| Formula | System | Method | Remark | Quadrupole coupling C_Q of ¹⁷O [MHz] | Field-gradient asymmetry η |
|---|---|---|---|---|---|
| amorphous InGaZnO4 (cooled at 3 K/ps) | O atom (bonded to 2 Ga and 1 Zn; 2.60 Å from the defect) at interstitial H (charge -1; as H on metal; nearest metals Ga at 1.7 Å, Zn at 1.9 Å, Ga at 2.4 Å, Ga at 2.6 Å and Ga at 3.2 Å) | DFT-r2SCAN | such values missed their lab check; a learned potential made the glass; usually not the lowest form at this charge | 4.55 | 0.47 |